Simulation summary

Formula; Case; Functional; Remark; Result
gaseous MoCp(OMe)⁻; doublet, anion of: (cyclopentadienyl)(methoxo)molybdenum; ωB97X-D3(BJ); -; "shortest Mo–C bond length (central atom to ligand) 2.177 Å; center-to-ligand d_max(Mo–C) 2.346 Å; distance between the molybdenum and oxygen atoms 1.898 Å; ∠(Cp_cent–Mo–O) 174 deg"
gaseous MoCpMe2; name: (cyclopentadienyl)dimethylmolybdenum; ωB97X-D3(BJ); a ground state's spin is unsure; "shortest Mo–C bond length (central atom to ligand) 2.151 Å; center-to-ligand d_max(Mo–C) 2.394 Å; θ_C-Mo-C 92 deg; ∠(C–Mo–Cp)_min 134 deg; largest C–Mo–cyclopentadienyl angle 135 deg"
gaseous MoCp(allyl)⁻; doublet, anion of: (allyl)(cyclopentadienyl)molybdenum; ωB97X-D3(BJ); a ground state's spin is unsure; "shortest Mo–C bond length (central atom to ligand) 2.083 Å; center-to-ligand d_max(Mo–C) 2.349 Å; Cp-Mo-allyl angle 149 degrees"
gaseous Mo(allyl)(CO)⁻; triplet, anion of: (allyl)(carbonyl)molybdenum; ωB97X-D3(BJ); a ground state's spin is unsure; "shortest Mo–C bond length (central atom to ligand) 1.859 Å; center-to-ligand d_max(Mo–C) 2.193 Å; C-Mo-allyl angle 90 degrees"
gaseous Mo(CO)2(NH3)⁺; quartet, cation of: amminedicarbonylmolybdenum; ωB97X-D3(BJ); a ground state's spin is unsure; "shortest Mo–C bond length (central atom to ligand) 1.995 Å; center-to-ligand d_max(Mo–C) 2.062 Å; distance between the molybdenum and nitrogen atoms 2.282 Å; θ_C-Mo-C 87 deg; smallest C–Mo–N bond angle 99 deg; max. bond angle C-Mo-N 174 deg"
gaseous MoCpCl(CO)3⁺; doublet, cation of: tricarbonylchloro(cyclopentadienyl)molybdenum; ωB97X-D3(BJ); -; "shortest Mo–C bond length (central atom to ligand) 2.041 Å; center-to-ligand d_max(Mo–C) 2.365 Å; distance between the molybdenum and chlorine atoms 2.370 Å; smallest C–Mo–C bond angle 86 deg; largest carbon–molybdenum–carbon bond angle 142 deg; smallest C–Mo–Cl bond angle 76 deg"
gaseous MoCp(OMe)2; name: (cyclopentadienyl)dimethoxomolybdenum; ωB97X-D3(BJ); -; "shortest Mo–C bond length (central atom to ligand) 2.264 Å; center-to-ligand d_max(Mo–C) 2.303 Å; center-to-ligand Mo-O separation 1.884 Å; min ∠(Cp–Mo–O) 122 deg; θ_max(Cp–Mo–O) 125 deg; θ_O-Mo-O 112 deg"
gaseous Mo(allyl)⁺; quintet, cation of: (allyl)molybdenum; ωB97X-D3(BJ); -; "shortest Mo–C bond length (central atom to ligand) 2.224 Å; center-to-ligand d_max(Mo–C) 2.284 Å"
gaseous [MoMe5]2; -; PBE0-D3(BJ); a ground state's spin is unsure; "shortest Mo-C bond in the coordination sphere of the central atom 2.074 Å; longest center-to-ligand Mo-C distance 2.115 Å; intrinsic atomic orbital charge on the central Mo 1.22 e; net atomic charge of the central molybdenum atom by Bader partitioning 1.70 e; distance between the two central atoms 5.489 Å"
gaseous Mo(allyl)(CO)2⁻; singlet, anion of: (allyl)dicarbonylmolybdenum; ωB97X-D3(BJ); -; "shortest Mo–C bond length (central atom to ligand) 1.866 Å; center-to-ligand d_max(Mo–C) 2.294 Å; θ_C-Mo-C 83 deg; smallest C-Mo-allyl angle 103 degrees; largest C-Mo-allyl angle 126 degrees"
gaseous Mo(CO)5(N2)⁻; doublet, in loosely held pieces, anion of: pentacarbonyl(dinitrogen)molybdenum; ωB97X-D3(BJ); -; "minimum interatomic separation between Mo and C 1.935 Å; minimum interatomic separation between Mo and N 4.569 Å"
gaseous Mo(C4H6)⁺; quartet, cation of: (butadiene)molybdenum; ωB97X-D3(BJ); -; "shortest Mo–C bond length (central atom to ligand) 2.151 Å; center-to-ligand d_max(Mo–C) 2.223 Å"
gaseous MoCp2(OH); name: bis(cyclopentadienyl)(hydroxo)molybdenum; ωB97X-D3(BJ); -; "shortest Mo–C bond length (central atom to ligand) 2.263 Å; center-to-ligand d_max(Mo–C) 2.315 Å; distance between the molybdenum and oxygen atoms 2.011 Å; Cp–Mo–Cp bond angle 145 deg; min ∠(Cp–Mo–O) 105 deg; θ_max(Cp–Mo–O) 111 deg"
gaseous Mo(CO)3(CNMe)⁻; doublet, anion of: tricarbonyl(methyl isocyanide)molybdenum; ωB97X-D3(BJ); -; "shortest Mo–C bond length (central atom to ligand) 1.911 Å; center-to-ligand d_max(Mo–C) 2.072 Å; smallest C–Mo–C bond angle 86 deg; largest carbon–molybdenum–carbon bond angle 168 deg"
gaseous Mo(allyl)2⁺; quartet, cation of: bis(allyl)molybdenum; ωB97X-D3(BJ); -; "shortest Mo–C bond length (central atom to ligand) 2.172 Å; center-to-ligand d_max(Mo–C) 2.334 Å; allyl-Mo-allyl angle 153 degrees"
gaseous Mo(CO)5(PMe3)⁻; doublet, anion of: pentacarbonyl(trimethylphosphine)molybdenum; ωB97X-D3(BJ); "more diffuse functions might bind the anion more; the ion is at best metastable"; "shortest Mo–C bond length (central atom to ligand) 1.984 Å; center-to-ligand d_max(Mo–C) 2.033 Å; distance between the molybdenum and phosphorus atoms 2.570 Å; smallest C–Mo–C bond angle 90 deg; largest carbon–molybdenum–carbon bond angle 177 deg; smallest C–Mo–P bond angle 87 deg"
gaseous MoCp2(OH)⁻; singlet, anion of: bis(cyclopentadienyl)(hydroxo)molybdenum; ωB97X-D3(BJ); -; "shortest Mo–C bond length (central atom to ligand) 2.216 Å; center-to-ligand d_max(Mo–C) 2.325 Å; distance between the molybdenum and oxygen atoms 2.097 Å; Cp–Mo–Cp bond angle 147 deg; ∠(Cp_cent–Mo–O) 107 deg"
gaseous Mo(iPrCp)2⁺; quartet, cation of: bis(isopropylcyclopentadienyl)molybdenum; ωB97X-D3(BJ); -; "shortest Mo–C bond length (central atom to ligand) 2.314 Å; center-to-ligand d_max(Mo–C) 2.329 Å; iPrCp-Mo-iPrCp angle 178 degrees"
gaseous Mo(CO)4(PMe3)⁻; doublet, anion of: tetracarbonyl(trimethylphosphine)molybdenum; ωB97X-D3(BJ); -; "shortest Mo–C bond length (central atom to ligand) 1.921 Å; center-to-ligand d_max(Mo–C) 2.017 Å; distance between the molybdenum and phosphorus atoms 2.417 Å; smallest C–Mo–C bond angle 91 deg; largest carbon–molybdenum–carbon bond angle 164 deg; smallest C–Mo–P bond angle 87 deg"
gaseous MoMe3⁻; quintet, anion of: trimethylmolybdenum; ωB97X-D3(BJ); a ground state's spin is unsure; "shortest Mo–C bond length (central atom to ligand) 2.199 Å; center-to-ligand d_max(Mo–C) 2.283 Å; smallest C–Mo–C bond angle 87 deg; largest carbon–molybdenum–carbon bond angle 140 deg"
gaseous Mo(C6H6)(CO)⁻; doublet, anion of: (benzene)(carbonyl)molybdenum; ωB97X-D3(BJ); -; "shortest Mo–C bond length (central atom to ligand) 1.965 Å; center-to-ligand d_max(Mo–C) 2.260 Å; C-Mo-C6H6 angle 141 degrees"
gaseous Mo(EtCp)(CO)(NO)⁺; doublet, cation of: carbonyl(ethylcyclopentadienyl)(nitrosyl)molybdenum; ωB97X-D3(BJ); -; "shortest Mo–C bond length (central atom to ligand) 2.106 Å; center-to-ligand d_max(Mo–C) 2.321 Å; distance between the molybdenum and nitrogen atoms 1.799 Å; C-Mo-EtCp angle 124 degrees; ∠C–Mo–N 92 deg; EtCp-Mo-N angle 124 degrees"
gaseous Mo(CO)5(PF3)⁻; doublet, anion of: pentacarbonyl(trifluorophosphine)molybdenum; ωB97X-D3(BJ); -; "shortest Mo–C bond length (central atom to ligand) 1.966 Å; center-to-ligand d_max(Mo–C) 2.037 Å; distance between the molybdenum and phosphorus atoms 2.693 Å; smallest C–Mo–C bond angle 89 deg; largest carbon–molybdenum–carbon bond angle 175 deg; smallest C–Mo–P bond angle 77 deg"
gaseous Mo(C2H4)(CO)⁻; doublet, anion of: carbonyl(ethylene)molybdenum; ωB97X-D3(BJ); a ground state's spin is unsure; "shortest Mo–C bond length (central atom to ligand) 1.822 Å; center-to-ligand d_max(Mo–C) 2.106 Å; C-Mo-C2H4 angle 94 degrees"
gaseous MoEtCl⁻; sextet, rearranged, anion of: chloro(ethyl)molybdenum; ωB97X-D3(BJ); -; "minimum interatomic separation between Mo and C 2.251 Å; distance between the molybdenum and chlorine atoms 2.490 Å"
gaseous MoCp2Cl2; -; PBE0-D3(BJ); -; "r_min(Mo–C) from the Mo center to the ligand 2.239 Å; d_max(Mo-C), central Mo to ligand C 2.366 Å; center-to-ligand Mo-Cl distance 2.444 Å; IAO charge on the central Mo 1.00 e; Q_Bader(Mo), central atom 1.57 e"
gaseous Mo(CO)2(N2)⁺; quartet, cation of: dicarbonyl(dinitrogen)molybdenum; ωB97X-D3(BJ); a ground state's spin is unsure; "shortest Mo–C bond length (central atom to ligand) 2.017 Å; center-to-ligand d_max(Mo–C) 2.081 Å; center-to-ligand Mo-N separation 2.221 Å; θ_C-Mo-C 88 deg; smallest C–Mo–N bond angle 94 deg; max. bond angle C-Mo-N 178 deg"
gaseous Mo(C2H4)(CO)3⁺; doublet, cation of: tricarbonyl(ethylene)molybdenum; ωB97X-D3(BJ); -; "shortest Mo–C bond length (central atom to ligand) 1.972 Å; center-to-ligand d_max(Mo–C) 2.417 Å; smallest C–Mo–C bond angle 82 deg; largest carbon–molybdenum–carbon bond angle 90 deg; smallest C-Mo-C2H4 angle 95 degrees; largest C-Mo-C2H4 angle 175 degrees"
gaseous Mo(CO)5(OH2)⁻; doublet, in loosely held pieces, anion of: aquapentacarbonylmolybdenum; ωB97X-D3(BJ); -; minimum interatomic separation between Mo and C 1.939 Å
gaseous Mo(cod)(CO)3; name: tricarbonyl(1,5-cyclooctadiene)molybdenum; ωB97X-D3(BJ); -; "shortest Mo–C bond length (central atom to ligand) 1.929 Å; center-to-ligand d_max(Mo–C) 2.435 Å; smallest C–Mo–C bond angle 86 deg; largest carbon–molybdenum–carbon bond angle 91 deg; smallest C-Mo-cod angle 96 degrees; largest C-Mo-cod angle 135 degrees"
gaseous MoCp(CO)2(NO); -; PBE0-D3(BJ); -; "r_min(Mo–C) from the Mo center to the ligand 1.976 Å; d_max(Mo-C), central Mo to ligand C 2.371 Å; center-to-ligand Mo-N distance 1.80 Å; IAO charge on the central Mo 0.60 e; Q_Bader(Mo), central atom 1.44 e"
gaseous MoCpMe(CO); name: carbonyl(cyclopentadienyl)(methyl)molybdenum; ωB97X-D3(BJ); a ground state's spin is unsure; "shortest Mo–C bond length (central atom to ligand) 1.982 Å; center-to-ligand d_max(Mo–C) 2.360 Å; θ_C-Mo-C 105 deg; ∠(C–Mo–Cp)_min 114 deg; largest C–Mo–cyclopentadienyl angle 139 deg"